Formula; Space group; Method; Remark; Result
L12 UIn3; -; MACE-MPA-0 (machine-learned potential); not the ground state; "arithmetic mean of the Voigt and Reuss shear moduli 42.00 GPa; aggregate Young's modulus Y (VRH) 103.9 GPa; C11 108.7 GPa; C12 44.21 GPa; C44 50.13 GPa; Poisson's ratio from the Hill-averaged bulk and shear moduli 0.236"
trigonal BaMgAg2Ta2O8; P-3; DFT (r2SCAN); -; "arithmetic mean of the Voigt and Reuss shear moduli 33.13 GPa; aggregate Young's modulus Y (VRH) 88.54 GPa; C11 148.0 GPa; C12 88.53 GPa; C13 52.53 GPa"